Calculated properties

Formula & Space group & System & Theory & Remark & Result \\
\hline
ZnGa$_{2}$Ge$_{3}$Te$_{2}$ & C2 & - & DFT-HSE06 & - & theoretical band-gap energy 0.74 eV \\
Zr$_{4}$Zn$_{2}$S & C2/m & - & DFT-r2SCAN & - & G-modulus 48 GPa; tensile modulus 128 GPa \\
Ta$_{3}$Cu$_{2}$ & I4/mmm & - & optB86b-vdW & - & E$_{form}$ 0.03 eV/atom \\
chalcopyrite CuBS$_{2}$ & - & - & r2SCAN+rVV10 & - & magnetic moment per atom 0.00 μB per atom \\
(10-12) MgZn2-type BaMg$_{2}$ surface & - & - & r2SCAN+rVV10 & - & E$_{surf}$ 0.65 J m⁻² \\
Sc$_{2}$Ni$_{2}$Sn & P4/mbm & - & r2SCAN+rVV10 & - & bulk modulus B$_{0}$ 115 GPa \\
Cu$_{2}$ZnSiTe$_{2}$Se$_{2}$ & C2 & - & derived from a search for surface states (r2SCAN+rVV10) & may differ on a face or cut of like energy & semi-local surface gap normalised to the bulk value, E$_{g}$,surf/E$_{g}$,bulk 100 % \\
CaMg$_{5}$O$_{6}$ & C2/m & - & DFT-r2SCAN & - & E$_{form}$ -2.97 eV/atom \\
Ti$_{5}$TaC$_{5}$ & C2/m & - & DFT-PBEsol & - & atomic volume 11.0 Å3/atom \\
Cu$_{2}$MgIn$_{2}$S$_{5}$ & Cm & - & DFT-r2SCAN & - & G-modulus 25 GPa; tensile modulus 67 GPa \\
Zr$_{15}$NiSi$_{16}$ & Cm & - & DFT-r2SCAN & - & E$_{form}$ -0.88 eV/atom \\
ordered Mg$_{0.5}$Cd$_{0.5}$Te & P-4m2 & interstitial Li (Li$_\text{i}$) & r2SCAN+rVV10 & - & ΔV$_{rel}$(Li_i) 19.6 Å³; change in the cell's net magnetic moment due to a single lithium interstitial 0.00 Bohr magnetons \\
Si2ON2 & Cmc21 & F on O's site & r2SCAN, against HSE06's band edges & - & donor ionisation energy (E$_{C}$ − E$_{D}$) 2.70 eV; depth of the deepest fluorine defect level 2.70 eV; acceptor ionization energy 3.90 eV \\
K$_{2}$Ni$_{3}$F$_{8}$ & R-3m & - & r2SCAN+U & - & G-modulus 20 GPa; tensile modulus 52 GPa \\
Ca$_{2}$TaMoO$_{6}$ & P2$_{1}$/m & - & r2SCAN+U+rVV10 & - & theoretical band-gap energy 2.31 eV \\
TaReSi & Pnma & - & r2SCAN+rVV10 & - & G-modulus 109 GPa; tensile modulus 286 GPa \\
orthorhombic scandium tungstate & - & - & DFT-HSE06 & - & theoretical band-gap energy 5.77 eV \\
Ta11NiSi24 & C2 & (111) surface, no spin & DFT-r2SCAN & - & E$_{surf}$ 1.87 J m⁻² \\
(001) Ce$_{2}$MgNi$_{2}$ surface & P4/mbm & - & DFT-r2SCAN & - & r²SCAN adsorption energy of COOH -2.36 eV; r²SCAN adsorption energy of HCOO -3.96 eV; r2SCAN adsorption energy difference (COOH minus HCOO) 1.597 eV \\
ZrMnSi & Pnma & (210) surface & DFT-r2SCAN & - & vacuum work function 4.34 eV \\
LiAgO & I4/mmm & - & DFT-r2SCAN & - & E$_{form}$ -1.13 eV/atom \\
Tl3V5O14 & P31m & - & DFT-r2SCAN & - & G-modulus 22 GPa; tensile modulus 56 GPa \\
Zn$_{4}$V$_{2}$O$_{9}$ & P2$_{1}$ & substitutional Na impurity at the Zn site (Na$_\text{Zn}$) & the study of a defect in HSE06 (on r2SCAN's structures) & - & donor level below the CBM (HSE06) 3.44 eV; HSE06 defect acceptor level above the VBM 0.62 eV; HSE06-calculated depth ΔE of the deepest defect level from the closer of E$_{c}$ and E$_{v}$ 0.62 eV \\
VCd$_{16}$Sn$_{15}$As$_{24}$P$_{8}$ & P1 & - & r2SCAN+rVV10 & - & crystal density 5.45 g/cm^3; decomposition energy ΔE$_{d}$ (compound minus competing phases) 31 meV atom⁻¹; cohesive energy per atom 2.98 eV/atom \\